Simulation summary

Crystal & Symmetry & Functional & Result \\
\hline
CrTiTe$_{4}$ & C2/m, no. 12 & r²SCAN+rVV10 & mean Cr Bader volume 11.9 Å^3; mean Ti Bader volume 10.8 Å^3; mean Te Bader volume 34.5 Å^3 \\
KTlPuBr$_{6}$ & P$\bar{3}$1c, no. 163 & r²SCAN+U & mean K Bader volume 22.7 Å^3; mean Tl Bader volume 34.6 Å^3; mean Pu Bader volume 19.3 Å^3; mean Br Bader volume 43.3 Å^3 \\
Bi$_{3}$MoO$_{7}$ & C2, no. 5 & r²SCAN+U & mean Bi Bader volume 18.5 Å^3; mean Mo Bader volume 9.8 Å^3; mean O Bader volume 14.0 Å^3 \\
ErIrSi & Pnma, no. 62 & r²SCAN & mean Er Bader volume 14.4 Å^3; mean Ir Bader volume 23.5 Å^3; mean Si Bader volume 14.4 Å^3 \\
NbW$_{3}$ & P4/mmm, no. 123 & r²SCAN & mean Nb Bader volume 13.5 Å^3; mean W Bader volume 17.3 Å^3 \\
Y$_{3}$RhZn & Fmmm, no. 69 & r²SCAN & mean Y Bader volume 18.7 Å^3; mean Rh Bader volume 31.7 Å^3; mean Zn Bader volume 31.1 Å^3 \\
Ca$_{2}$Ni$_{6}$SiB & R$\bar{3}$m, no. 166 & r²SCAN & mean Ca Bader volume 13.0 Å^3; mean Ni Bader volume 14.9 Å^3; mean Si Bader volume 15.9 Å^3; mean B Bader volume 8.6 Å^3 \\
HoMnSi & Pnma, no. 62 & r²SCAN & mean Ho Bader volume 16.6 Å^3; mean Mn Bader volume 15.7 Å^3; mean Si Bader volume 24.0 Å^3 \\
CuSc$_{5}$S$_{4}$ & C2/m, no. 12 & r²SCAN & mean Cu Bader volume 25.6 Å^3; mean Sc Bader volume 10.9 Å^3; mean S Bader volume 24.7 Å^3 \\
Ti$_{3}$Bi & Pm$\bar{3}$n, no. 223 & r²SCAN & mean Ti Bader volume 15.0 Å^3; mean Bi Bader volume 30.1 Å^3 \\
Ti$_{2}$Ta$_{5}$ & I4/mmm, no. 139 & r²SCAN & mean Ti Bader volume 13.8 Å^3; mean Ta Bader volume 19.6 Å^3 \\
V$_{2}$Zn$_{3}$ & I4/mmm, no. 139 & r²SCAN & mean V Bader volume 12.3 Å^3; mean Zn Bader volume 14.9 Å^3 \\
Rb$_{4}$BaMn$_{3}$F$_{12}$ & Im$\bar{3}$m, no. 229 & r²SCAN+U & mean Rb Bader volume 26.1 Å^3; mean Ba Bader volume 22.1 Å^3; mean Mn Bader volume 10.2 Å^3; mean F Bader volume 16.2 Å^3 \\
Ag$_{6}$Zn$_{7}$ & R$\bar{3}$m, no. 166 & r²SCAN & mean Ag Bader volume 18.0 Å^3; mean Zn Bader volume 13.2 Å^3 \\
magnesium orthotellurate & R3, no. 146 & r²SCAN & mean Mg Bader volume 4.7 Å^3; mean Te Bader volume 8.4 Å^3; mean O Bader volume 13.9 Å^3 \\
CaAg$_{2}$Ge$_{2}$ & I4/mmm, no. 139 & r²SCAN & mean Ca Bader volume 14.7 Å^3; mean Ag Bader volume 20.9 Å^3; mean Ge Bader volume 22.7 Å^3 \\
ThNiSiH & P3m1, no. 156 & r²SCAN & mean Th Bader volume 20.8 Å^3; mean Ni Bader volume 14.4 Å^3; mean Si Bader volume 19.9 Å^3; mean H Bader volume 5.1 Å^3 \\
C$_{6}$H$_{18}$HgMnN$_{4}$Sb$_{2}$Se$_{5}$ & P$\bar{1}$, no. 2 & r²SCAN+rVV10 & mean Se Bader volume 34.9 Å^3 \\
Ba2Ga2Al & C2/m & r²SCAN & mean Ba Bader volume 30.5 Å^3; mean Ga Bader volume 32.6 Å^3; mean Al Bader volume 22.6 Å^3 \\
ZnGaAl2 & P63/mmc & r²SCAN & mean Zn Bader volume 16.9 Å^3; mean Ga Bader volume 18.5 Å^3; mean Al Bader volume 13.9 Å^3 \\
Ca2Cu & C2/m & r²SCAN & mean Ca Bader volume 23.7 Å^3; mean Cu Bader volume 41.1 Å^3 \\
K$_{6}$PbO$_{5}$ & I4mm, no. 107 & r²SCAN & mean K Bader volume 19.1 Å^3; mean Pb Bader volume 17.8 Å^3; mean O Bader volume 18.2 Å^3 \\
NiFeCl$_{5}$ & C2/c, no. 15 & r²SCAN+U+rVV10 & mean Ni Bader volume 10.2 Å^3; mean Fe Bader volume 10.9 Å^3; mean Cl Bader volume 28.4 Å^3 \\
HfSnO4 & I41/a & r²SCAN & mean Hf Bader volume 9.7 Å^3; mean Sn Bader volume 10.4 Å^3; mean O Bader volume 12.0 Å^3 \\